Calculated properties

DD-r2SCANH with spin-orbit coupling gives AlTe in P6₃/mmc a calculated band gap of 1.66 eV. DFT-HSE06 predicts that GeSi₅C₆ in P31m has a calculated band gap of 3.20 eV. DFT-HSE06 gives InBrCl₂ in C2/m a calculated band gap of 4.20 eV. DFT-HSE06 gives Ra₂SnO₄ in I4/mmm a calculated band gap of 3.89 eV. DFT-HSE06 predicts that BeS₂O₇ in P4̄2₁m has a calculated band gap of 7.97 eV. DFT-r2SCAN gives NiGa₂ in Pmm2 a calculated band gap of 0.00 eV. DFT-HSE06 gives Na₅Mg₁₀In₄GaTe₂₀ in P2₁ a calculated band gap of 2.71 eV. DFT-HSE06 predicts that YCrO₄ in I4₁/amd has a calculated band gap of 2.24 eV.